{"compound": "Rb2AuH", "space_group": "Cmcm", "method": "r2SCAN+rVV10", "electron effective mass [electron masses]": 0.56}
{"compound": "V3Rh5Pd", "space_group": "P63/mcm", "method": "DFT-r2SCAN", "magnetisation [T]": 0.18, "spin polarisation at Fermi level [%]": -1}
{"compound": "InRuSbO6", "space_group": "P42nm", "method": "DFT-r2SCAN", "magnetic moment [μB per atom]": 0.00}
{"compound": "HfTi2Ni", "space_group": "P4/mmm", "method": "DFT-r2SCAN", "mean Bader charge (Hf) [e]": -0.27, "mean Bader charge (Ti) [e]": 0.87, "mean Bader charge (Ni) [e]": -1.48}